Computed values

Within r²SCAN, Rb$_{2}$Mg(CO$_{3}$)$_{2}$ (space group R-3m, No. 166) is found to have an energy spacing of the two uppermost valence bands of 0.23 eV.

Within r²SCAN, Cu2Au3In (space group Cmmm) is found to have a reflectance at a wavelength of 450 nm of 59 %, a reflectance at a wavelength of 550 nm of 60 %, a reflectance at a wavelength of 633 nm of 72 % and a reflectance at a wavelength of 650 nm of 77 %.

Ca$_{2}$Pt$_{4}$CuAl$_{3}$ (space group P-4m2, No. 115) was studied in r²SCAN, where its reflectance at a wavelength of 450 nm equals 52 %, its reflectance at a wavelength of 550 nm equals 63 %, its reflectance at a wavelength of 633 nm equals 63 % and its reflectance at a wavelength of 650 nm equals 64 %.

Rb$_{3}$CeEr$_{2}$S$_{6}$ (space group C2/m, No. 12) was studied in r2SCAN+rVV10, where its electron effective mass m* equals 0.70 m₀.